BaMoRe2As3 (Pm) was studied in DFT (PBE), where its net magnetic moment equals 0.00 μB/atom.
Fe$_{3}$Cl$_{8}$ (No. 1) was studied in r2SCAN meta-GGA, where its density equals 2.78 g/cm³, its energy above competing phases equals 14 meV/atom and its cohesive energy equals 3.30 eV/atom.